First-principles data

We ran transition-state theory on HSE06-D3(BJ)//r2SCAN+rVV10 on the reaction O-H* + Mg(EtCp)2 → O-Mg(EtCp)* + EtCpH (first ligand exchange) on α-cristobalite SiO2(101) with a single-silanol density of 4.9 nm⁻² (cell area 1.63 nm²) (remark: r2SCAN+rVV10 missed its lab check on barriers; the products lie above the transition state) and found that its log10 of the rate constant of crossing the barrier in s⁻¹ (from the adsorbed state, 100 °C) is 10.0, its log10 of the rate constant of crossing the barrier in s⁻¹ (from the adsorbed state, 200 °C) is 10.6, its log10 of the rate constant of crossing the barrier in s⁻¹ (from the adsorbed state, 300 °C) is 11.0 and its log10 of the rate constant of crossing the barrier in s⁻¹ (from the adsorbed state, 400 °C) is 11.2.